Computed values

## ordered Hf₀.₅Zr₀.₅S₁.₅Te₀.₅ [P2/m], Sc_Hf defect (4-fold site), substitution level 1/4
HSE06+D3(BJ) results
substitutional energy: -0.3 eV